First-principles data

With r2SCAN+rVV10, we obtain for a B atom (bonded to 3 Cl, and to O of the surface) of intact adsorbed BCl3 on hydroxylated monoclinic HfO2 (001) facet with 7.6 μ-OH groups per nm² (adsorbate coverage of 0.95 per nm²) a length of the shortest boron–chlorine bond of 1.86 Å, a max. B-Cl bond distance of 1.97 Å, a boron–oxygen bond distance to the surface of 1.41 Å and a Δz above the uppermost heavy atom of the adsorbate-free surface of 1.3 Å.
Calculations on a B atom (bonded to 3 Cl, and to O of the surface) of intact adsorbed BCl3 on AlN(0001), with OH on three in four of the top Al atoms and H2O on the rest (coverage 1.00 per nm²) with r2SCAN+rVV10 (remark: the slab has an unscreened polarization field; the surface is metastable, as it has a lower form; a bond of the surface opens) yield a length of the shortest boron–chlorine bond of 1.91 Å, a max. B-Cl bond distance of 1.96 Å, a boron–oxygen bond distance to the surface of 1.35 Å and a Δz above the uppermost heavy atom of the adsorbate-free surface of 1.4 Å.